Within one-shot HSE06 on r2SCAN+rVV10 orbitals and geometries, a vacuum-separated Hf0.5Zr0.5O2 (001) slab containing 6 cation planes and constructed from the antipolar orthorhombic structure (space group Pbca) (Miller indices referred to a 10.0 × 5.2 × 5.1 Å cell, alternating Hf and Zr planes, 2 O replaced by NH per 53 Å² cell on each surface) (remark: not checked against measurements; sensitive to the arrangement of H; the k-mesh can miss a band edge) is found to have an electron affinity measured from the bulk EC to the mean of the two surface vacuum levels of 2.11 eV.
a free-standing (110) film of 12 cation layers cut from tetragonal (P42/nmc) HfO2 (indexed on a 3.6 × 3.6 × 5.2 Å cell, bare) was studied in r2SCAN+rVV10 (remark: not checked against measurements; it may have no barrier to the lower form; only metastable; the k-mesh can miss a band edge), where its electron affinity measured from the bulk EC to the mean of the two surface vacuum levels equals 2.79 eV.